A Rh_Al center in cubic aluminum arsenide was studied in r²SCAN (remark: this charge state isn't settled), where its d_min(Rh–As), q = 0 equals 2.40 Å, its off-center displacement of Rh (charge state 0) equals 0.23 Å, its d_min(Rh–As), q = -1 equals 2.45 Å and its off-center displacement of Rh (charge state -1) equals 0.03 Å. Within r²SCAN, a Rh_Ga center in CuAu-I Ga0.5Al0.5As (an ordered alloy) is found to have a d_min(Rh–As), q = +2 of 2.38 Å, an off-center displacement of Rh (charge state +2) of 0.07 Å, a d_min(Rh–As), q = +1 of 2.40 Å, an off-center displacement of Rh (charge state +1) of 0.04 Å, a d_min(Rh–As), q = -2 of 2.42 Å and an off-center displacement of Rh (charge state -2) of 0.08 Å. A Rh_In center in ZB indium arsenide was studied in r2SCAN+rVV10 (remark: this charge state isn't settled), where its d_min(Rh–As), q = +2 equals 2.39 Å, its off-center displacement of Rh (charge state +2) equals 0.08 Å, its d_min(Rh–As), q = 0 equals 2.38 Å and its off-center displacement of Rh (charge state 0) equals 0.16 Å.